Compound  Space group  Case  Theory  Remark  Result
Nb_W-V_S defect pair in a free-standing 2H-WS2 monolayer  -  -  dielectric-dependent range-separated hybrid r2SCAN  a charge is only barely stable  most stable charge with Fermi level in mid gap -1 e; highest stable charge 1 e; lowest stable charge -1 e
gas-phase dissociative electron attachment e⁻ + AlH2(NEtMe2) → AlH(NEtMe2) + H⁻  -  -  CCSD(T)//ωB97X-D3(BJ)  not checked against measurements  thermochemical threshold energy at 0 K 1.77 eV
clean (2×4)-reconstructed (001) surface of InP with mixed dimers  -  reaction Zn(C2H5)2(g) → ZnC2H5* + C2H5* (dissociative adsorption; ZnC2H5 goes to the P atom and C2H5 to the In atom) at the two atoms of one dimer (bare In and bare P), 2.77 nm² cell  r2SCAN+rVV10  not checked against measurements  adsorption energy before reaction (negative if bound) -0.73 eV; reaction energy (from the separated reactants to the product) -1.38 eV
Ru(0001)/a-HfO2/Ru(0001) sandwich structure  -  interface 1  r²SCAN  one small model of the interface; the same calculation in HSE06 failed its lab check on electron barriers  hole barrier from the Fermi level to the oxide's VBM 2.58 eV
diniobium nitride  P-31m  vacancy-assisted Mo migration, on Nb's site, paired with a vacancy of Nb  r²SCAN  not checked against measurements  solute-vacancy binding energy (positive if they attract) 0.19 eV
dissociative electron attachment to gas-phase ReO(NH2) yielding O⁻ and Re(NH2)  -  -  PBE0-D3(BJ)//ωB97X-D3(BJ)  not checked against measurements  thermochemical threshold energy at 0 K 5.37 eV
a-Si3N4 with 4.3 NH2/nm² and 4.3 NH/nm²  -  reaction [C4H11O3Si]* + Mo(CO)6 → [C4H11O3Si]Mo(CO)5* + CO at a full inhibitor layer of butyltrihydroxysilane (bound by Si(nBu)(OH)3 + NH2* → SiC4H11O3* + NH3; 3.4 per nm²), 1.16 nm² cell  r2SCAN+rVV10  not checked against measurements; its edge-sharing tetrahedra may be unusually reactive; one patch of a glass that a learned potential made; the separated products may be too high; the slab has a lower form  reaction energy (from the separated reactants to the separated products) 1.28 eV
Zr4Al3  P6/mmm  V_Zr defect  RPBE + transition-state theory with r2SCAN vibrations  the same calculation in r2SCAN missed its lab check on diffusion in compounds; a lower path may exist  log10 of the defect's own diffusion coefficient in cm²/s at 300 °C (in the basal plane) -25.4
electron-induced ion-pair dissociation of gaseous CF3CHO into HCO⁺ and CF3⁻  -  parent molecule: trifluoroacetaldehyde  r2SCAN-D4//ωB97X-D3(BJ)  not checked against measurements  thermochemical threshold energy at 0 K 10.17 eV
SiGe (F-43m) with Pb on 3.12% of the Si sites (7.3×10²⁰ cm⁻³)  -  ordered alloy, periodic array of neutral dopants, at the undoped r2SCAN lattice, no spin-orbit coupling  LAK on r2SCAN geometries  not checked against measurements  shift of the valence band edge on doping (aligned at the host's cores) 0.075 eV; spectral weight kept by the valence band edge 94 %; share of the valence band edge on Pb 4.5 %; shift of the conduction band edge on doping (aligned at the host's cores) -0.009 eV; spectral weight kept by the conduction band edge 91 %; share of the conduction band edge on Pb 2.0 %
hydroxylated monoclinic HfO2(-111) with terminal OH, bridging OH and H2O densities of 2.3, 2.3 and 2.3 nm⁻², respectively  -  etch step *Hf + *OH + HF(g) → *Hf-F + H2O(g) (HF turning OH into H2O), 1.31 nm² cell  RPBE//r2SCAN+rVV10  not checked against measurements  adsorption energy before reaction (negative if bound) -0.47 eV; reaction energy (from the separated reactants to the separated products) -0.51 eV; reaction energy (from the separated reactants to the separated products, at the best site found) -0.57 eV; reaction energy (from the separated reactants to the adsorbed products, before desorption) -0.89 eV
amorphous Al2O3 film surface with an areal OH density of 7.2/nm²  -  reaction O-H* + GaMe3 → O-GaMe2* + CH4 (GaMe3 = trimethylgallium) at a full inhibitor layer of aniline (bound by aniline + OH* → C6H6N* + H2O; 4.5 per nm²), less one molecule per cell,, 1.11 nm² cell  r2SCAN+rVV10  one patch of a glass that a learned potential made; the slab has a lower form  Bader charge of the reacting O atom at the transition state -1.57 e; Bader charge of the reacting H atom at the transition state 0.43 e; Bader charge of the reacting Ga atom at the transition state 1.41 e; Bader charge of the reacting C atom at the transition state -0.48 e
the gas-phase dissociation GeH2FCl⁺ → GeH2F + Cl⁺  -  -  ωB97M-V//ωB97X-D3(BJ)  not checked against measurements  dissociation energy at 0 K 5.70 eV
reaction VI2(g) → VI(g) + I(g)  -  -  ωB97M-V//ωB97X-D3(BJ)  not checked against measurements  bond dissociation energy at 0 K 3.17 eV
W(110) (clean surface)  -  reaction [C2H3O2]* + MoF6 → F* + [C2H3O2]MoF5* at a full inhibitor layer of acetic acid (bound by AcOH → C2H3O2* + ½ H2; 7.4 per nm²), less one molecule per cell,, 1.48 nm² cell, gas at 10 Pa  transition-state theory on optB88-vdW//r2SCAN+rVV10  not checked against measurements; each molecule is taken to wait as the bound ion; from a constrained structure, not a true saddle; its electronic state is in doubt; the adsorbed precursor is ionized, so this holds only at about one per cell; the final products' energy is unknown; with estimated vibrations  log10 of the net rate per site in s⁻¹, ignoring competing reactions (250 °C) -17.8; log10 of the net rate per site in s⁻¹, ignoring competing reactions (400 °C) -11.2; log10 of the net rate per site in s⁻¹, ignoring competing reactions (550 °C) -8.0
AlN:Yb (4.17 cat%), layered hexagonal structure with the layers fixed flat  -  stress-free, one quasi-random Al46Yb2N48 cell  HSE06 on r2SCAN+rVV10 geometries  not checked against measurements; 4f levels left out  highest filled level relative to the wurtzite phase's (aligned at the anions) 1.25 eV; lowest empty level relative to the wurtzite phase's (aligned at the anions) 0.27 eV
reaction Rh(cod)(Cp)* → Rh(cyclo[CCHCHCHCH])(cod)* + H* on Rh(111) precovered with 5.1 O per nm²  -  1.57 nm² cell, cod: 1,5-cyclooctadiene  rev-vdW-DF2  the barrier may be too high, as the path starts above the reactants' lowest state  C-H distance in the transition state (breaking bond) 1.53 Å; magnitude of the transition state's imaginary frequency (rigid slab) 546 cm-1; net Bader charge on the adsorbate in the transition state 0.33 e; zero-point correction to the forward barrier -0.14 eV
electron-induced dipolar dissociation of gaseous Sb(OH)2 into Sb(OH)⁺ and OH⁻  -  -  r2SCAN-D4//ωB97X-D3(BJ)  not checked against measurements  thermochemical threshold energy at 0 K 9.79 eV
amorphous indium gallium zinc oxide with an atomic ratio of In:Ga:Zn = 3:1:2  -  O atom (bonded to 2 In and 2 Zn at 1.95 to 2.17 Å), defect-free, quenched sample 7  HSE06 on r2SCAN geometries  such values missed their lab check; a learned potential made the glass  quadrupole coupling C_Q of ¹⁷O 1.65 MHz
gaseous Hf(OMe)3(SH)  -  -  PBE0-D3(BJ)  -  dipole moment 3.29 D; HOMO energy -6.86 eV; theoretical HOMO-LUMO gap 6.43 eV; zero-point energy 348.7 kJ/mol; standard entropy at 298 K 523 J/(mol K); harmonic wavenumber of the strongest infrared band 1223 cm-1
wurtzite ZnO  P63mc  Al on Zn's site next to a vacancy of Zn, charge 0, spin 1/2, about C1 symmetry, nucleus: O with 4 Zn at 1.97 to 1.99 Å, 3.0 Å from the atom with the most spin  HSE  -  net p spin on the atom (in its PAW sphere) 0.027 electrons
the gas-phase reaction AsMe2(OiPr) → AsMe2 + OiPr  -  -  ωB97M-V//PBE0-D3(BJ)  not checked against measurements  bond dissociation enthalpy at 298 K 303.1 kJ/mol; Gibbs energy of reaction at 298 K and 1 bar 249 kJ/mol; Gibbs energy of reaction at 500 K and 1 bar 211 kJ/mol; Gibbs energy of reaction at 700 K and 1 bar 173 kJ/mol
the first transition state in the aqueous cleavage of the Si-Cl bond of SiCl2(OH)-Cl by HF  -  3 further explicit waters, etchant at 1 mol/L, associative path; at this point: Si-F forms and 2 H transfers  B3LYP-D4/C-PCM  -  Si-Cl distance (bond to the leaving group) 2.073 Å; magnitude of the imaginary frequency 287 cm-1; Si-F distance (forming bond) 2.275 Å; angle between the forming bond and the bond to the leaving group 82 degrees
H-covered, 2×1-reconstructed Si0.75Ge0.25(001) surface  -  reaction H* + H* → H2(g) (recombinative desorption) at neighbouring atoms of two dimers in one row (Si-H and Si-H), 2.41 nm² cell  transition-state theory on ωB97M-V//r2SCAN+rVV10  r2SCAN+rVV10 missed its lab check on barriers; one random arrangement of the alloy  log10 of the rate constant of crossing the barrier in s⁻¹ (400 °C) -6.9; log10 of the rate constant of crossing the barrier in s⁻¹ (600 °C) -2.0; log10 of the rate constant of crossing the barrier in s⁻¹ (800 °C) 1.0; log10 of the rate constant of crossing the barrier in s⁻¹ (1000 °C) 3.1